Task: estimate the HSE06 with r²SCAN's spin-orbit shift result for monolayer MoSeTe stacked on monolayer InSe.
Answer: calculated lower sheet's gap 2.39 eV and calculated upper sheet's gap 1.59 eV

Task: estimate the HSE06+SOC result for the AlGaAs (Al content 81.25%)/Ge heterojunction, coherently strained to (110)-oriented Ge.
Answer: hole barrier from the first layer into the second -1.13 eV, calculated first layer's gap 1.96 eV and calculated second layer's gap 0.716 eV

Q: What does r²SCAN+rVV10 with HSE06 band edges give for the cubic MgS (100)/B1 LiF (100) heterojunction?
A: The valence offset (film less substrate) is 4.99 eV and the conduction offset (film less substrate) is -3.02 eV.

Task: estimate the r²SCAN+rVV10 result for cubic ScPt (110) grown on orthorhombic Y3Ge4 (001).
Answer: work of separation 2.08 J/m², shortest distance across 2.47 Å and contact potential 0.713 eV

Q: What does HSE06 with r²SCAN's spin-orbit shift give for monolayer PtSSe stacked on monolayer PtSTe?
A: The calculated lower sheet's gap is 1.23 eV and the calculated upper sheet's gap is 2.11 eV.

Task: estimate the r²SCAN+rVV10 result for NaCl-type InTe (111) grown on rhombohedral Bi (0001).
Answer: work of separation 0.717 J/m², shortest distance across 3.32 Å and contact potential 0.00135 eV

Q: What does r²SCAN+rVV10 give for hexagonal CuScO2 (10-10) grown on hexagonal MoSe2 (0001)?
A: The work of separation is 0.410 J/m², the shortest distance across is 2.71 Å and the interface dipole is -0.0656 eV.

Q: What does r²SCAN+rVV10 give for monoclinic ZrO2 (11-1) grown on wurtz-stannite AgCd2GaS4 (100)?
A: The work of separation is 0.722 J/m², the shortest distance across is 1.86 Å and the interface dipole is -0.788 eV.

Q: What does HSE06 give for monoclinic Be2Ge2AsP3 in C2?
A: The complexity factor of the electrons in HSE06 is 1.7, the electron mass in HSE06, in the lightest direction is 0.34 mₑ, the electron mass in HSE06, in the heaviest direction is 0.72 mₑ, the least vertical distance from the electrons' band to the next, near its edge, in HSE06 is 0.02 eV, the assured complexity factor of the electrons in HSE06 is 1.7 and the assured density-of-states mass of the electrons in HSE06 is 0.61 mₑ.

Q: What does an optimally tuned hybrid (PBE-based) give for monoclinic lithium fluorosulfate in C2/m?
A: The calculated excess of the least direct gap over the band gap, by the optimally tuned hybrid is 0.00 eV, the tuned share of exact exchange at short range is 45.2 % and the spread of the Wannier function that it's tuned on is 2.51 Å².

Q: What does r²SCAN+rVV10 with HSE06 band edges give for the ReO3-type ScF3 (100)/cubic InP (100) heterojunction, coincidence cell 2?
A: The valence offset (film less substrate) is -4.57 eV and the conduction offset (film less substrate) is 2.84 eV.

Q: What does r²SCAN+rVV10 give for cubic Na2S (111) grown on tetragonal CuGaSe2 (110), coincidence cell 2?
A: The work of separation is 0.384 J/m², the shortest distance across is 2.32 Å and the interface dipole is -2.25 eV.

Task: estimate the r²SCAN+rVV10 with HSE06 band edges result for body-centered cubic Nb (110) deposited on A-Nd2O3 (0001) (remark: this method failed a lab check: a barrier's change between two metals on one substrate; 4f levels left out).
Answer: electron barrier 1.13 eV and hole barrier 4.14 eV

Q: What does r²SCAN+rVV10 with HSE06 band edges give for the cubic ZnTe (110)/rhombohedral LaAlO3 (11-20) heterojunction?
A: The valence offset (film less substrate) is 3.06 eV and the conduction offset (film less substrate) is -0.147 eV.

Task: estimate the r²SCAN+rVV10 result for P63/mmc Hf(0001) on P63/mmc Co(0001).
Answer: work of separation 4.68 J/m², shortest distance across 2.48 Å and contact potential -0.560 eV

Q: What does r²SCAN+rVV10 give for 3C-Ag (100) grown on rhombohedral CuGaO2 (01-12)?
A: The shortest distance across is 2.61 Å and the interface dipole is 0.156 eV.

Q: What does r²SCAN+rVV10 give for I41md NbAs(101) on F-43m SiC(110) (remark: this method failed a lab check: work of separation)?
A: The work of separation is 2.67 J/m².

Task: estimate the r2SCAN result for Ca on amorphous ZrO2 (remark: a learned potential made the glass).
Answer: work function of the parted electrode 2.89 eV

Task: estimate the r²SCAN+rVV10 with HSE06 band edges result for cubic TaIr3 (100) deposited on orthorhombic MgB7 (010) (remark: this method failed a lab check: a barrier's change between two metals on one substrate).
Answer: electron barrier 1.08 eV and hole barrier 1.07 eV

Q: What does r²SCAN+rVV10 give for cubic ZrOS (110) grown on orthorhombic AlInN2 (100) [wurtzite (11-20)]?
A: The work of separation is 1.17 J/m², the shortest distance across is 1.77 Å and the interface dipole is 0.144 eV.

Task: estimate the r²SCAN+rVV10 result for antiferroelectric PbZrO3 (001) grown on tetragonal InGaAs2 (001) [zincblende (100)].
Answer: work of separation 1.20 J/m², shortest distance across 1.88 Å and interface dipole -0.860 eV

Q: What does r²SCAN+rVV10 give for cubic CoSi2 (111) grown on cubic ScPt3 (111)?
A: The work of separation is 3.66 J/m², the shortest distance across is 2.27 Å and the contact potential is 0.297 eV.

Q: What does r²SCAN+rVV10 give for Fm-3m Xe(111) on P-3m1 ZrSe2(0001)?
A: The work of separation is 0.151 J/m², the shortest distance across is 3.91 Å and the interface dipole is -0.0898 eV.

Q: What does r²SCAN+rVV10 give for Fm-3m Al(111) on R3m Sb2TeSe2(0001) (remark: this method failed a lab check: work of separation)?
A: The work of separation is 0.481 J/m².